DFT results

Task: estimate the GGA-PBE result for a (010) slab of InAl2Sb3 (Imm2) (t_film = 6.7 Å).
Answer: ionization potential 4.75 eV

Task: estimate the PBE0@PBE result for the (100) surface of MgZn2SeTe2 (Imm2) (6.4 Å film).
Answer: ionization potential 6.27 eV